With r2SCAN+rVV10, we obtain for NaPbBr2Cl (Cmcm) an electron m* (∥ a) of 0.40 mₑ, an electron effective mass along c of 0.50 mₑ and a me* along b of 2.1 mₑ.
Calculations on BaCaTe2 (I41/amd) with r2SCAN+rVV10 yield a conduction-band effective mass parallel to the ab plane of 0.37 mₑ and an electron effective mass along c of 0.49 mₑ.
With r2SCAN+rVV10, we obtain for La2YScSe6 (P2_1/c) a me* along b of 1.0 mₑ, an effective mass of electrons at an angle of 12° to the normal of the ab plane of 2.0 mₑ and an electron effective mass along a direction 12° from [100] of 3.4 mₑ.
Calculations on CdGaBr5 (C2/c) with r2SCAN+rVV10 yield an effective mass of electrons at an angle of 3° to the normal of the ab plane of 0.25 mₑ, an electron effective mass along a direction 3° from [100] of 0.36 mₑ and a me* along b of 0.42 mₑ.
With r2SCAN+rVV10, we obtain for KVOCl4 (C2) an effective mass mn* for electrons 3° away from the c axis of 1.9 mₑ, a me* along b of 22 mₑ and a me* at 3° from the (100) plane normal of 28 mₑ.
With r2SCAN meta-GGA, we obtain for MgHfO3 (R3c) a conduction-band effective mass parallel to the ab plane of 1.8 mₑ and an electron effective mass along c of 3.0 mₑ.
With r2SCAN+rVV10, we obtain for W3MoSe4S4 (P-6m2) a conduction-band effective mass parallel to the ab plane of 0.29 mₑ.
Calculations on LiS2 (P2_1/c) with r2SCAN meta-GGA yield a me* at 11° from the (100) plane normal of 0.39 mₑ, an effective mass mn* for electrons 11° away from the c axis of 1.5 mₑ and a me* along b of 2.3 mₑ.